DFT results

formula & symmetry & system & theory & remark & result \\
\hline
a-SiO$_2$ surface at a coverage of 4.1 F nm⁻² & - & etch step (*O)2SiF2 + NF3(g) → (*O)SiF3 + *ONF2 (NF3 breaking the Si-O back bond), at the silicon atom that originally has 1.56 and 1.58 Å Si-F bonds and 1.60 and 1.61 Å Si-O bonds, losing the 1.61 Å bond, 1.45 nm² per cell & r2SCAN+rVV10 & one patch of a glass that a learned potential made; one site of one small amorphous model; the surface is metastable, as it has a lower form & zero-point contribution to the activation barrier measured from the adsorbed reactant -0.06 eV; ZPE correction to the transition-state energy relative to the separated reactants -0.04 eV; ZPE correction to the reactant adsorption energy 0.02 eV; zero-point vibrational energy (ZPVE) contribution to the reaction energy from isolated reactants to product 0.03 eV \\
CoCp(CO)2 adsorbed on bare NiSi(010), in the setting Pnma, whose b is the shortest axis & - & not dissociated, surface concentration 0.89E14 cm-2 & r2SCAN+rVV10 & partly dissociated, with a bond stretched by over 18%; the thin slab distorts; the surface is metastable, as it has a lower form & largest change in C-H bond length on adsorption 0.020 Å \\
Mo at the coincidence interface of Ir(111) with bcc Ta(110) & - & one impurity atom per 0.77 nm², near-coincidence match of 6:5 surface cells, in-plane rotation 19.5°, misfit accommodated by straining the tantalum 0.8% and -1.3% & r2SCAN & not checked against measurements; an idealized interface, with no sites tried inside the Ta & solute segregation energy to the lowest-energy site from a substitutional site in bulk Ir (negative if bound) 0.14 eV \\
the reaction H2O* → OH* + H* on Ir(211) precovered with 1.6 hfac per nm² & - & 1.82 nm² cell, hfac: hexafluoroacetylacetonate & optB88-vdW//rev-vdW-DF2 & the same calculation in rev-vdW-DF2 missed its lab check on clean surfaces' barriers & activation energy (E$_a$) relative to the adsorbed reactant state 0.90 eV; reverse barrier referenced to the products adsorbed separately 1.23 eV \\
hexagonal lanthanum oxide & P$\bar{3}$m1, No. 164 & vanadium replacing La, spin magnetic moments of 2 and 3 μB in charge states 0 and -1, respectively & HISS & one vibration describes it poorly; the host also self-traps holes; from an extrapolated curve; such barriers missed their lab check, and real ones can be far lower & E$_b$ (Marcus), hole capture, q = -1 0.79 eV \\
fluorinated wurtzite ZnO(0001), with 5.6 bridging F per nm² & - & recoil ejection of Zn from the surface, 0 K, 1.08 nm² cell, one trajectory: Zn kicked outward along the normal with 5.727 eV, 3 Zn-O and 2 Zn-F bonds to the surface, 1.10 Å below the topmost atom & r2SCAN molecular dynamics & - & ΔE$_{pot}$ at 14.23 fs 0.82 eV; ΔE$_{pot}$ at 26.84 fs 1.97 eV; ΔE$_{pot}$ at 44.58 fs 3.12 eV; ΔE$_{pot}$ at 71.58 fs 3.82 eV; ΔE$_{pot}$ at 119.58 fs 4.01 eV; ΔE$_{pot}$ at 173.58 fs 5.02 eV \\
an O vacancy with 2 N in place of 2 O beside it near the interface of Al2SiO5 on GaN(0001) & - & 0.8 Å into the amorphous Al2SiO5 from interface 1, the Ga face, (0001), of GaN against Al2SiO5 & HISS & one site in one model; a metastable level in HSE06; involves a charge at which two N have bonded as N2 or its anion; the defect moves or rebonds away from this site; includes a wider rearrangement of the stack; an unsure charge correction; its depth differs with its charge; the same calculation in HSE06 missed its lab check & ε(+2/+1) − E$_{VBM}$, GaN 2.50 eV \\
Hf$_{0.5}$Zr$_{0.5}$O$_2$ + 6.25 at.% Sn (cation basis), orthorhombic Pbca, antipolar & - & Hf$_{15}$Zr$_{15}$Sn$_2$O$_{64}$ SQS supercell, one configuration, matched to the polar phase's (001) plane at +2% biaxial strain, own lowest-energy orientation & r2SCAN+rVV10 & - & V per cation 33.94 Å3; average in-plane stress (positive = tensile, negative = compressive) 7.9 GPa \\
AgCl(100) & - & reaction Ag* + Cl* + H(Me2amd)(g) → Ag vacancy + Ag(Me2amd)(g) + HCl(g) (Me2amd = N,N'-dimethylacetamidinate) at a top Ag atom (originally bonded to 4 Cl), 1.81 nm² cell & RPBE//r2SCAN+rVV10 & r2SCAN+rVV10 missed its lab check on which materials etch; the whole slab distorted, so it may not be the real surface & ΔE$_{overall}$ per atom removed 2.13 eV \\
cubic tungsten (W) & Pm$\bar{3}$n, No. 223 & Ca impurity & PBEsol on r2SCAN geometries & the same calculation in r2SCAN missed its lab check on differences between solutes & equilibrium vacancy-mechanism diffusion activation energy Q, measured from its lowest-energy site 5.78 eV \\
adsorbate-free Mo(110) & - & surface Mo atom (bonded to 10 Mo, and to Cl of the adsorbate; level with the adsorbate-free surface's top heavy atom; one of 4 alike) beside reacted AlMeCl2 (split into CH3Al (on Mo) and 2 × Cl (on Mo)), surface coverage 0.89 nm⁻² & PBEsol ΔSCF on r2SCAN+rVV10 geometries & its lab check passed, but had no case like this; other products may be lower & Mo 3d5/2 core-level binding energy (CLBE, Fermi-level reference, aligned to one measured peak) 227.73 eV; Mo 3d5/2 relative binding energy (substrate line set to zero) -0.17 eV \\
zinc-blende InP & F-43m & Sc migration by the vacancy mechanism, path: the lowest for long-range travel, on In's site, paired with a vacancy of In, charge -3 & HSE06 & - & activation energy for migration 1.65 eV \\